DFT results

According to DFT (r2SCAN), LiBiCl4 (I41/a) has an ion-clamped dielectric constant of 4.27.
According to DFT (r2SCAN), AcBN2 (Cmc21) has an ion-clamped dielectric constant of 5.89, a frequency of the softest optical mode at the Brillouin-zone center of 34 cm⁻¹, a highest optical phonon frequency for q → 0 including the nonanalytic term of 1307 cm⁻¹ and an average frequency of the IR-active modes of 180 cm⁻¹.